formula, case, theory, remark, distance from Ti to its nearest bonded N neighbour [Å], longest Ti-N bond distance [Å], substrate–adsorbate bond distance d(Ti–Cl) [Å], bond length from surface Ti to adsorbate Ti [Å]
clean TiN(100), "surface Ti atom (bonded to 5 N, and to Cl and Ti of the adsorbate; level with the adsorbate-free surface's top heavy atom) beside the adsorbed product of the step TiCl4 → TiCl3* + Cl*, adsorbed at an areal density of 0.86/nm²", r²SCAN+rVV10, not fully relaxed in its magnetic state; the product may have lower forms, 2.09, 2.19, 2.54, 2.72